Computed values

Ga6P4AsSb (Pm) by hybrid DFT (HSE06) -> theoretical max. energy gap near E_F 1.154 eV, theoretical occupied-unoccupied gap 1.154 eV